Simulation summary

BaF6Se (space group No. 166)
functional: r²SCAN
volumetric mass density: 4.61 g/cm³
energy above the lowest-energy combination of other phases: 41 meV per atom
energy of cohesion: 3.89 eV per atom